Calculated properties

When the gas-phase dissociative ionization e⁻ + Zn(OH)(Me-amd) → Zn(Me-amd)⁺ + OH + 2 e⁻ (Me-amd: N,N'-dimethylacetamidinato) is calculated with ωB97M-V//ωB97X-D3(BJ) (remark: not checked against measurements), the thermochemical threshold at 0 K is 10.79 eV.
We ran PBE0-D3(BJ)//ωB97X-D3(BJ) on dissociative electron attachment to gas-phase PFBr yielding PBr⁻ + F (remark: not checked against measurements) and found that its thermochemical threshold at 0 K is 3.49 eV.
We ran r2SCAN-D4//ωB97X-D3(BJ) on the electron-impact fragmentation of InF(NH2) gas into the positive ion InF⁺ and the negative ion NH2⁻ (remark: not checked against measurements) and found that its thermochemical threshold at 0 K is 10.23 eV.
When the gas-phase ion-pair formation e⁻ + MoCl4(OEt) → MoCl4⁻ + OEt⁺ (rearranged) + e⁻ is calculated with PBE0-D3(BJ)//ωB97X-D3(BJ) (remark: not checked against measurements), the thermochemical threshold at 0 K is 5.87 eV.
When the gas-phase dissociative ionization e⁻ + SiMe3(NHMe) → SiMe3 + NHMe⁺ (rearranged) + 2 e⁻ is calculated with r2SCAN-D4//ωB97X-D3(BJ) (remark: not checked against measurements), the thermochemical threshold at 0 K is 10.19 eV.
When the gas-phase ion-pair formation e⁻ + GeH2(NMe3) → GeH2⁻ + NMe3⁺ + e⁻ is calculated with B2GP-PLYP-D3(BJ)//ωB97X-D3(BJ) (remark: not checked against measurements), the thermochemical threshold at 0 K is 7.94 eV.
We ran PBE0-D3(BJ)//ωB97X-D3(BJ) on the gas-phase dissociative ionization e⁻ + Y(SH) → Y + SH⁺ + 2 e⁻ (remark: not checked against measurements; an atom's spin-orbit lowering may be too small) and found that its thermochemical threshold at 0 K is 14.16 eV.
When the gas-phase dissociative ionization e⁻ + Ir(thd)(CO) → Ir(CO) + thd⁺ (rearranged) + 2 e⁻ (thd: 2,2,6,6-tetramethyl-3,5-heptanedionato) is calculated with r2SCAN-D4//ωB97X-D3(BJ) (remark: not checked against measurements), the thermochemical threshold at 0 K is 9.91 eV.
We ran B2GP-PLYP-D3(BJ)//ωB97X-D3(BJ) on the gas-phase dissociative ionization e⁻ + Si(CF3)3 → Si(CF3)2⁺ (rearranged) + CF3 + 2 e⁻ (remark: not checked against measurements) and found that its thermochemical threshold at 0 K is 10.03 eV.
When the gas-phase dissociative ionization e⁻ + CoCp(N2) → CoCp + N2⁺ + 2 e⁻ is calculated with r2SCAN-D4//ωB97X-D3(BJ) (remark: not checked against measurements), the thermochemical threshold at 0 K is 17.14 eV.
We ran r2SCAN-D4//ωB97X-D3(BJ) on the gas-phase ion-pair formation e⁻ + ZnCl2(CO) → ZnCl2⁻ + CO⁺ + e⁻ (remark: not checked against measurements) and found that its thermochemical threshold at 0 K is 12.82 eV.
We ran r2SCAN-D4//ωB97X-D3(BJ) on the gas-phase ion-pair formation e⁻ + IrMe(CO)2 → IrMe(CO)⁻ + CO⁺ + e⁻ (remark: not checked against measurements) and found that its thermochemical threshold at 0 K is 14.05 eV.
When the gas-phase ion-pair formation e⁻ + SiPh → Si⁺ + Ph⁻ + e⁻ is calculated with CCSD(T)//ωB97X-D3(BJ) (remark: not checked against measurements), the thermochemical threshold at 0 K is 10.53 eV.
We ran ωB97M-V//ωB97X-D3(BJ) on the gas-phase dissociative electron attachment e⁻ + CoClBr2 → CoBr2 + Cl⁻ (remark: not checked against measurements) and found that its thermochemical threshold at 0 K is -1.94 eV.
When dissociative electron attachment to gas-phase AsH2(OH) yielding AsH(OH)⁻ + H is calculated with ωB97M-V//ωB97X-D3(BJ) (remark: not checked against measurements), the thermochemical threshold at 0 K is 1.97 eV.
When the gas-phase dissociative ionization e⁻ + TeH(vinyl) → TeH + C2H3⁺ + 2 e⁻ is calculated with ωB97M-V//ωB97X-D3(BJ) (remark: not checked against measurements), the thermochemical threshold at 0 K is 11.00 eV.
When the electron-induced dipolar dissociation of gaseous TaFCl2 into Cl⁻ and TaFCl⁺ is calculated with PBE0-D3(BJ)//ωB97X-D3(BJ) (remark: not checked against measurements; a ground state's spin is unsure), the thermochemical threshold at 0 K is 9.19 eV.
We ran B2GP-PLYP-D3(BJ)//ωB97X-D3(BJ) on the gas-phase EI fragmentation pathway BH2(SiH3) + e⁻ → [BH2]⁺ + SiH3 + 2e⁻ (remark: not checked against measurements) and found that its thermochemical threshold at 0 K is 11.78 eV.
We ran ωB97M-V//ωB97X-D3(BJ) on the gas-phase dissociative electron attachment e⁻ + HfCpMe3 → HfCpMe2 + CH3⁻ (remark: not checked against measurements) and found that its thermochemical threshold at 0 K is 3.37 eV.
When the gas-phase dissociative ionization e⁻ + Ru(dmbd)(CO) → Ru(dmbd) + CO⁺ + 2 e⁻ (dmbd: 2,3-dimethylbutadiene) is calculated with B2GP-PLYP-D3(BJ)//ωB97X-D3(BJ) (remark: not checked against measurements), the thermochemical threshold at 0 K is 16.47 eV.
When the gas-phase dissociative ionization e⁻ + MoOCl(OEt) → MoCl(OEt)⁺ + O + 2 e⁻ is calculated with B2GP-PLYP-D3(BJ)//ωB97X-D3(BJ) (remark: not checked against measurements), the thermochemical threshold at 0 K is 14.12 eV.
We ran B2GP-PLYP-D3(BJ)//ωB97X-D3(BJ) on the gas-phase dissociative ionization e⁻ + SiMe2(NC4H8) → SiMe2 + NC4H8⁺ (rearranged) + 2 e⁻ (ligand: pyrrolidino) (remark: not checked against measurements) and found that its thermochemical threshold at 0 K is 8.14 eV.
When the gas-phase dissociative electron attachment e⁻ + Si(OH)3(OMe) → Si(OH)3⁻ + OCH3 is calculated with B2GP-PLYP-D3(BJ)//ωB97X-D3(BJ) (remark: not checked against measurements), the thermochemical threshold at 0 K is 4.05 eV.
When the gas-phase ion-pair formation e⁻ + Si(vinyl)Cl2 → Si(vinyl)Cl⁺ + Cl⁻ + e⁻ is calculated with CCSD(T)//ωB97X-D3(BJ) (remark: not checked against measurements), the thermochemical threshold at 0 K is 8.24 eV.